First-principles data

crystal, symmetry, case, theory, remark, result
intermetallic Hf5In3, "P4/mmm, tetragonal", "(110)-oriented surface, 8.7 Å thick", BLYP, doubtful: it includes the strain energy of another functional's geometry, specific surface energy 1.13 J m-2
zirconium platinum sulfide (Zr2PtS6), "C2/m, monoclinic", -, rev-vdW-DF2, -, mean atomic volume 21.6 Å3/atom
YGaAl2, P4/mmm, -, r²SCAN, -, unit-cell edge length a 4.216 angstrom; c lattice constant 4.284 angstrom
calcium vanadium oxide (CaV2O5), "Pmmn, orthorhombic", "W_V, substitution level 1/8", r²SCAN, -, unit-cell edge length a 3.594 angstrom; length of lattice vector b 11.36 angstrom; c lattice constant 4.941 angstrom; avg. dopant–NN distance 1.747 angstrom; relative variation of the volume per atom 1.339 %
scandium tantalum oxide (Sc6TaO12), "R-3, rhombohedral", "(10-11)-oriented surface, 11.8 Å thick", GAM, doubtful: it includes the strain energy of another functional's geometry, specific surface energy 1.11 J m-2
intermetallic Cu3Al, "P6_3/mmc, hexagonal", "neutral V_Cu, 24-atom host supercell", DFT-LDA, doubtful, DOS within ~0.4 eV of E_F 0.315 states/eV per atom
intermetallic Mg5In2Sn2, "C2/m, monoclinic", -, r²SCAN, -, DOS within ~0.2 eV of E_F 0.365 states/eV per atom
Sc4BiSb2, I-42d, "neutral Sb vacancy, 28-atom cell, from the pure elements", r²SCAN, -, E_form 3.86 eV
intermetallic MoRuAl, "I4mm, tetragonal", "(110)-oriented surface, 4.2 Å thick", r²SCAN, -, specific surface energy 2.63 J m-2
V3Mo5N8, P-3m1, "neutral Mo vacancy (site 3 of 3), 32-atom cell", optB86b-vdW, -, DOS within ~0.4 eV of E_F 0.484 states/eV per atom
CsCl-type RuV, -, "Zn_V, substitution level 1/16", r²SCAN, -, unit-cell edge length a 2.985 angstrom; mean dopant–neighbour distance over the 8 closest atoms 2.620 angstrom; relative variation of the volume per atom -0.088 %
RbCaBrI2, P21/m, "(010) surface, 6.9 Å film", PBEsol+D3(BJ), -, valence band maximum below the vacuum level 5.72 eV
ordered Pb2SnSe1.5Te1.5, "P1, triclinic", "neutral V_Pb (site 4 of 4), 24-atom host supercell", r²SCAN, -, average displacement of first-nearest-neighbor atoms away from the defect site 0.012 angstrom; largest host-atom relaxation distance 0.644 angstrom
intermetallic Zn2In3, -, "(100) thin film, approx. thickness 11 Å, Al instead of the outermost In", r²SCAN, -, theoretical electronic band gap 0.00 eV
Ni3Pd3GeSi2, "P31m, trigonal", "Sb_Si, substitution level 1/6", PET-OMat-S (machine-learned potential), -, ΔE_sub 1.16 eV
GaGe2Sb, "I-42d, tetragonal", "(110)-oriented surface, 10.4 Å thick", GGA-PBEsol, -, DOS within ~0.2 eV of E_F 0.167 states/eV per atom